## hexagonal CoAs (cobalt arsenide) [P63mc]
r2SCAN meta-GGA results
remark: doubtful
shear modulus (Hill average): 37.78 GPa
Young's modulus (Hill average): 101.6 GPa
energy relative to the Pnma structure: 373.8 meV/atom
Poisson's ratio (Hill average): 0.345
longitudinal speed of sound in a polycrystal: 4.618 km/s
transverse speed of sound in a polycrystal: 2.249 km/s

## hexagonal In2SeS [P-6m2], (0001) plane strained biaxially by +2%
PBE+D3(BJ) results
strain normal to the (0001) plane: -1.452 %

## BiTeI, sheet, +1% biaxial strain in its plane
DFT (PBEsol) results
remark: doubtful
electron affinity: 4.5 eV

## MoTe2 (molybdenum ditelluride), sheet
DFT-LDA results
ionization potential: 5.1 eV